Computed values

monoclinic Mg4(BH4)(BO3)2F (C2) by r2SCAN+rVV10 => B0 67 GPa